{"formula": "clean TiN(100)", "case": "bis(ethylcyclopentadienyl)ruthenium adsorbed on a full inhibitor layer of hexamethyldisilazane (bound by SiMe3(NHSiMe3) → Si2C6H18N* + ½ H2; 1.7 per nm²), 1.78 nm² supercell", "xc": "transition-state theory on rev-vdW-DF2//r2SCAN+rVV10", "remark": "not checked against measurements; its electronic state is in doubt; with estimated vibrations", "activation energy of non-dissociative desorption at 250 °C (Arrhenius) [eV]": 0.78, "log10 of the first-order rate constant for molecular desorption in s⁻¹ at 150 °C": 8.9, "log10 of the first-order rate constant for molecular desorption in s⁻¹ at 250 °C": 10.7, "log10 of the first-order rate constant for molecular desorption in s⁻¹ at 350 °C": 11.9}
{"formula": "amorphous In-Ga-Zn oxide (In:Ga:Zn = 2:1:2)", "case": "O atom (bonded to 2 In, 1 Ga and 1 Zn; 3.58 Å from the defect) at interstitial H (charge -1; as H on metal; nearest metals Ga at 1.7 Å, In at 1.9 Å, In at 3.0 Å, Ga at 3.0 Å and In at 3.2 Å)", "xc": "r2SCAN meta-GGA", "remark": "such values missed their lab check; a learned potential made the glass; usually not the lowest form at this charge", "NQCC C_Q for ¹⁷O [MHz]": -2.00, "asymmetry parameter η of the electric field gradient tensor": 0.24}
{"formula": "a free-standing (110) film of 8 cation layers cut from polar orthorhombic (Pca21) HfO2", "case": "polar axis c, with 1 × (O replaced by 2 F) on each face per 36 Å² cell", "xc": "r2SCAN on r2SCAN+rVV10 geometries", "remark": "not checked against measurements", "surface energy σ (mean of both faces, relative to the crystal and free HF and H2O at 0 K) [J m⁻²]": 0.39, "ΔE vs. bulk m-phase (P21/c) and free HF and H2O at 0 K [meV per cation]": 171.8, "relative energy of the parent bulk polymorph, referenced to bulk monoclinic P21/c [meV per cation]": 61.7, "ΔE_rxn per O exchanged for 2 F (clean-slab reference, HF consumed, H2O formed, negative if favored) [eV]": -3.269, "size of the vacuum-level shift from one face to the other [eV]": 0.00}
{"formula": "atomic O/Cu(110), clean surface", "case": "0.93 adsorbates per nm²", "xc": "r2SCAN+rVV10", "adsorbate net charge from Bader analysis [e]": -1.10, "Δφ upon adsorption [eV]": 0.07, "magnitude of the net Hirshfeld spin moment on the adsorbate [μ_B]": 0.00}
{"formula": "amorphous mixed oxide of indium, gallium and zinc in the atomic proportions 3:1:1", "case": "In atom (with a share of the trapped electrons; neighbours O at 2.06, 2.07, 2.18 and 2.18 Å; nearest metal In at 2.72 Å; 2.48 Å from the defect) at interstitial H (charge -1; as a hydroxyl; nearest metals Ga at 2.3 Å, In at 2.5 Å, In at 2.5 Å, In at 2.8 Å and Ga at 2.9 Å)", "xc": "r2SCAN meta-GGA", "remark": "a learned potential made the glass; it may ionize in a larger cell; metals trap two of the electrons, and in HSE06 such forms are almost never as stable as charge +1; includes a lasting rearrangement of the glass", "defect-induced increase in the s-electron population of the atom's sphere": 0.06}
{"formula": "gas-phase reaction AlMe2Br → AlMe2 + Br", "xc": "r2SCAN-D4//PBE0-D3(BJ)", "remark": "not checked against measurements", "bond dissociation enthalpy at 298 K [kJ/mol]": 437.2}
{"formula": "bare amorphous InGaZnO4", "case": "Ta atom (in C10H30N5Ta; bonded to 5 N, and to O of the surface) of reacted Ta(NMe2)5 (split into C8H24N4Ta (on Ga and O) and C2H6N (on Ga)), coverage 0.86 per nm²", "xc": "r2SCAN ΔSCF on r2SCAN+rVV10 geometries", "remark": "not checked against measurements; one small patch, and a learned potential made the glass; other products may be lower; less sure for a transition metal in a compound", "core-level Ta 4f7/2 binding-energy shift (relative to Ta bonded to 5 N in gaseous Ta(NMe2)5) [eV]": 1.48, "initial-state part of the Ta 4f7/2 shift (relative to Ta bonded to 5 N in gaseous Ta(NMe2)5) [eV]": 2.26, "final-state (screening) part of the Ta 4f7/2 shift (relative to Ta bonded to 5 N in gaseous Ta(NMe2)5) [eV]": -0.78}
{"formula": "the aqueous cleavage of the Si-N bond of Si(NHSiH3)2(OH)-NHSiH3 (a cluster model of silicon nitride) by HF", "case": "3 further explicit waters, etchant at 1 mol/L, associative path", "xc": "PBE0-D3(BJ)/SMD//B3LYP-D4", "remark": "this method missed its lab check; ωB97M-V's Si-N barriers are far below those from measured etch rates", "maximum Gibbs energy rise from the reactants or any minimum to a later transition state at 25 °C [kJ/mol]": 53.4, "per-bond log10 TST rate (rate in s⁻¹) for 1 M etchant at T = 25 °C": 3.4}
{"formula": "(111)-oriented Al3Sc–O–Al3Sc sandwich with AuCu3-type leads and 8.1 interlayer atoms per nm²", "case": "bottom-to-top order, close-packed directions parallel, both leads aligned", "xc": "DFT (PBEsol)", "remark": "the same calculation in r2SCAN missed its lab check; an idealized interface; a lower structure may exist", "work of separation at the weakest cut [J m⁻²]": 1.49}
{"formula": "quartz (silica)", "sg": "P3_221", "case": "vacancy–fluorine defect pair (V_Si–F_O), charge state 0, total spin 1/2, approximate point group C1", "xc": "HSE06 hybrid DFT", "combined contribution of all fluorine atoms to the net spin magnetisation [electrons]": 0.00, "combined contribution of all oxygen atoms to the net spin magnetisation [electrons]": 1.00, "combined contribution of all silicon atoms to the net spin magnetisation [electrons]": 0.00}
{"formula": "the reaction Mo((CH3)3CN)2Cl2(g) + 4 (CH3)3CNH2(g) → Mo(s) + 6 HCN(g) + 18 CH3(g) + 2 HCl(g)", "xc": "ωB97M-V with measured sublimation enthalpies", "remark": "this method missed its lab check", "298 K reaction enthalpy [eV]": 42.51}
{"formula": "amorphous mixed oxide of indium, gallium and zinc in the atomic proportions 2:3:1", "case": "metal atom (of those within 4 Å) whose 1s level changes most at interstitial H (charge +1)", "xc": "HSE06 ΔSCF on r2SCAN geometries", "remark": "not checked against measurements; a learned potential made the glass", "1σ width of the Ga 2p core-level shift (CLS) distribution for the 5 sites where that species is Ga [eV]": 0.28}
{"formula": "bare Ru(0001)", "case": "O atom (in C9H9O3Ru; bonded to C; one of 3 alike) of the adsorbed product of the step Ru(dmbd)(CO)3 → C9H9O3Ru* + H* (Ru(dmbd)(CO)3 dissociates at a C-H bond of one of the diene's methyls; dmbd = 2,3-dimethylbutadiene), coverage 0.99 per nm²", "xc": "r2SCAN on r2SCAN+rVV10 geometries", "remark": "the product may have lower forms", "initial-state Bader charge of O (no core hole) [e]": -1.14, "range of initial-state O 1s core-level shifts among like atoms (max − min) [eV]": 0.12}
{"formula": "reaction Co(tmeda)Cl* + Al(CH3)2Cl2* → Co(tmeda)(CH3)Cl* + Al(CH3)Cl2* on Al/Co-terminated CoAl(110)", "case": "tmeda: tetramethylethylenediamine", "xc": "harmonic transition-state theory on RPBE//rev-vdW-DF2", "remark": "a bond is so stretched that an adsorbate may be little more than its pieces; a pose with a barely broken bond is lower; the barrier may be far too high, as the path may not begin at the reactant's lowest pose; only an estimate, as no saddle converged", "common logarithm of the rate constant of the forward reaction in s⁻¹ per site, at 200 °C and unit coverages": -18.5, "common logarithm of the rate constant of the forward reaction in s⁻¹ per site, at 300 °C and unit coverages": -13.3, "common logarithm of the rate constant of the forward reaction in s⁻¹ per site, at 400 °C and unit coverages": -9.6}
{"formula": "amorphous mixed oxide of indium, gallium and zinc in the atomic proportions 4:1:1", "case": "O atom (neighbours Ga at 1.83 Å (which has 4 O), In at 2.10 Å (3 O), In at 2.32 Å (5 O); 3.21 Å from the defect) at an O vacancy (charge +1; the missing O was bonded to 2 In and 1 Ga; nearest metals In at 1.5 Å, Ga at 2.6 Å, In at 2.7 Å, Zn at 3.2 Å and In at 4.7 Å)", "xc": "r2SCAN meta-GGA", "remark": "not checked against measurements; a learned potential made the glass; this form is never the stable one in HSE06", "contact hyperfine parameter for O-17 [MHz]": -40.3, "¹⁷O hyperfine coupling Axx (smallest-magnitude principal value) [MHz]": -29.2, "intermediate-magnitude principal value of the ¹⁷O hyperfine tensor [MHz]": -29.4, "¹⁷O hyperfine tensor eigenvalue of greatest magnitude [MHz]": -62.4}
{"formula": "a bilayer of MoSSe (Se-Mo-S from the bottom) on MoSSe (S-Mo-Se from the bottom) in AbA AcA stacking", "case": "sites lettered from the bottom, anions in capitals", "xc": "rev-vdW-DF2", "remark": "not checked against measurements; sensitive to the choice of valence shells", "total energy relative to the AbA BaB configuration [meV per unit cell]": 71.52, "vdW gap d_vdW (atomic plane to atomic plane) [Å]": 3.762}
{"formula": "V_O near an interface of HfO2/SiO2/Si(001)", "case": "0.3 Å into the Si from interface 1, the upper (001) face of Si against SiO2, total charge 0, reaction: among the atoms of Si-Si + HCl, a step that breaks Si-Si, Hf-Cl and O-H and forms Si-H, Si-Cl and Si-H", "xc": "RPBE", "remark": "one path at one site in one model; a more direct path may be much lower; an end point may not be fully relaxed; more than one step, with one saddle converged; the path dips below its end; not checked against measurements", "reverse energy barrier [eV]": 0.68}
{"formula": "Si (silicon)", "case": "substitutional iodine (I_Si), charge state +1, free-carrier scattering neglected", "xc": "PBEsol (partly with r2SCAN force constants) + T-matrix and Boltzmann transport", "remark": "the same calculation in r2SCAN missed its lab check on dopants that give free carriers; rough, as it's largely extrapolated to long waves; rough, as its electronic state depends on the k-points", "κL at 300 K with 1 × 10²¹ defects/cm³ [W m-1 K-1]": 15.2}
{"formula": "Ti-substituted Σ5 (310)[001] STGB (Ni site) of CsCl-type NiAl", "case": "solute coverage of 1.29 nm⁻²", "xc": "r2SCAN + Landauer transport", "remark": "this method missed its lab check on pure metals' clean boundaries; what a magnetic solute adds depends strongly on the functional; the functionals differ on the solute's moment; may not be converged", "spin-up resistance-area product [fΩ m²]": 1.91, "RA of the spin-down channel alone [fΩ m²]": 1.78}
{"formula": "the reaction cyclo[C(CHCH2)CCHCHCH]* → cyclo[C(CH)CCHCHCH]* + CH2* on Si-terminated IrSi(011) (axes b < a < c)", "xc": "RPBE//rev-vdW-DF2", "Ea from the adsorbed reactant [eV]": 1.21}
{"formula": "wurtzite CoO(0001) with 5.7 bridging OH per nm² (a model of cobalt's native oxide)", "case": "reaction C2H3O2* + H2 → AcOH + H* at a full inhibitor layer of acetic acid (bound by AcOH + OH* → C2H3O2* + H2O; 5.7 per nm²), 1.40 nm² cell", "xc": "rev-vdW-DF2//r2SCAN+rVV10", "remark": "r2SCAN+rVV10 missed its lab check on layers' densities and losses; this method nearly closes the oxide's gap", "reaction energy to the adsorbed products, relative to the separated reactants [eV]": 0.50, "reaction energy including product desorption, relative to the separated reactants [eV]": 1.48, "energy cost of desorbing the volatile by-product [eV]": 0.98}
{"formula": "freestanding (100)-oriented cubic fluorite CeO2 (Fm-3m) film 6 cation layers thick", "case": "double-sided H2O adsorption, 3 per side per 29 Å² cell", "xc": "r2SCAN+rVV10", "remark": "not checked against measurements; some molecules are loosely bound and turn easily; sensitive to the arrangement of H", "interplanar spacing of cation planes 1 and 2, indexed from the surface with the higher vacuum energy level [Å]": 2.713, "interplanar spacing of cation planes 2 and 3, indexed from the surface with the higher vacuum energy level [Å]": 2.713, "interplanar spacing of cation planes 3 and 4, indexed from the surface with the higher vacuum energy level [Å]": 2.713, "interplanar spacing of cation planes 4 and 5, indexed from the surface with the higher vacuum energy level [Å]": 2.713, "interplanar spacing of cation planes 5 and 6, indexed from the surface with the higher vacuum energy level [Å]": 2.713}
{"formula": "layered hexagonal AlN, held flat", "case": "in-plane cell vectors of the wurtzite phase's (0001) plane scaled by -1% biaxial strain", "xc": "DFT-LDA", "remark": "not checked against measurements", "a-axis length [Å]": 3.057, "lattice parameter c [Å]": 4.394}
{"formula": "zinc-blende GeSi", "sg": "F-43m", "case": "Nb on Si's site", "xc": "HSE06 hybrid DFT", "no-phonon line energy for electron trapping by the defect in charge state 0 [eV]": 0.60}